* rock-salt PbSe, Ar interstitial: r2SCAN+rVV10 Q$_{Bader}$(Ar), q = 0 -0.11 e
* HfSiO4 in I41/amd, B on Si's site next to Si on Hf's site, charge -2, spin 1/2, about Cs symmetry, nucleus: Hf with 8 O at 2.10 to 2.32 Å, 3.34 Å from the atom with the most spin, mean of 2 alike: PBEsol on HSE06 geometries (remark: the isotropic part lacks core polarization) A$_{iso}$(¹⁷⁷Hf) -1.63 MHz, ¹⁷⁷Hf anisotropic hyperfine parameter b (A∥ = a + 2b) -0.14 MHz
* H-terminated Ge(111) (one H per surface Ge atom), etch step Cl2(g) → Cl (on a further Ge) + Cl (on a further Ge), with the surface's Ge-Ge and Ge-Ge parted, and Ge-H formed (the first reaction of Cl2 near the Ge-Ge back bond of (*Ge)2GeCl2; once the site has reacted with 1 HCl), computational cell spanning 1.25 nm² in the surface plane: r2SCAN+rVV10 (remark: so low a frequency is only rough) TS imag. freq. (lower limit) 138 cm⁻¹
* nitrogen vacancy with an added hydrogen atom near the interface of Si$_{3}$N$_{4}$ deposited on the polar faces of GaN, depth 1.4 Å in the GaN, Ga-polar (0001) face against Si$_{3}$N$_{4}$, interface 1: HSE06 (remark: one site in one model; the passivant doesn't stay bonded at the defect; its depth differs with its charge; not checked against measurements) passivation energy referenced to molecular H$_{2}$ (negative = exothermic, E$_{F}$ at mid-gap of GaN) -0.60 eV
* the reactant complex of the gas-phase abstraction Al(N(CH3)2)3 + Cl → Al(CH3NCH2)(N(CH3)2)2 + HCl, doublet: PW6B95-D3(BJ)//ωB97X-D3(BJ) (remark: not checked against measurements) H$_{rel}$ (298 K, separated reactants as zero) -280.9 kJ/mol
* clean aluminum (111) surface, ordered monolayer of the phosphonic acid C4H11O3P (R-PO(OH)2 → RPO3H* + ½ H2, R = butyl), molecules packed at 3.63 per nm², 1 to a cell: rev-vdW-DF2 (remark: this kind of calculation missed its lab check; such tilts were far too large) tail tilt angle θ from the surface normal 62 deg
* bare Ir(111), ordered monolayer of the phosphonic acid C18H39O3P (R-PO(OH)2 → RPO3* + H2, R = octadecyl), 3.93 molecules per nm², 1 per cell: rev-vdW-DF2 (remark: not checked against measurements) work function of the unfunctionalized surface 5.78 eV
* c-Si, substitutional Au next to substitutional In, charge 0, spin 1, about C3v symmetry, nucleus: Si with 4 Si at 2.35 to 2.36 Å, 5.72 Å from the atom with the most spin, mean of 3 alike: HSE06 (remark: the ground state is unsure; the isotropic part lacks core polarization) ²⁹Si isotropic hf coupling (A$_{xx}$ + A$_{yy}$ + A$_{zz}$)/3 -5.95 MHz, axial spin-dipolar term b of the ²⁹Si A-tensor (A∥ = a$_{iso}$ + 2b) -1.53 MHz